Computed values

tetragonal STO (I4/mcm), cobalt substituting for titanium, charge -2, spin 3/2, about Ci symmetry, nucleus: Ti with 6 O at 1.82 to 2.05 Å, 3.85 Å from the atom with the most spin, mean of 2 alike by PBEsol on HSE06 geometries (remark: not checked against measurements; some of the distortion may be the host's own) -> e²qQ/h of ⁴⁷Ti -16.8 MHz